Simulation summary

| Crystal | Symmetry | System | Method | Result |
|---|---|---|---|---|
| KAlH4P4O14 | #2 | evaluated at temperature T = 300 K | r2SCAN+rVV10 | median relaxation time of heat-carrying phonons along the highest-κ direction 6.2 ps |
| RbCr(SO4)2 | #147 | evaluated at temperature T = 600 K | r2SCAN+U | κ-weighted median phonon lifetime for transport along the least conductive direction 1.0 ps |
| AgCO3 | #15 | evaluated at temperature T = 300 K | DFT (r2SCAN) | median relaxation time of heat-carrying phonons along the highest-κ direction 5.1 ps |
| RbVO3 (rubidium metavanadate) | #57 | evaluated at temperature T = 300 K | DFT (r2SCAN) | median relaxation time of heat-carrying phonons along the highest-κ direction 0.87 ps |
| Pd(NO3)2 (palladous nitrate) | #14 | evaluated at temperature T = 300 K | r2SCAN+rVV10 | median relaxation time of heat-carrying phonons along the highest-κ direction 5.2 ps |
| KCr(SO4)2 (anhydrous chrome alum) | #147 | evaluated at temperature T = 300 K | r2SCAN+U | κ-weighted median phonon lifetime for transport along the least conductive direction 3.0 ps |
| Ti6O11(OH)2 (protonated hexatitanate) | #12 | evaluated at temperature T = 300 K | DFT (r2SCAN) | κ-weighted median phonon lifetime for transport along the least conductive direction 12 ps |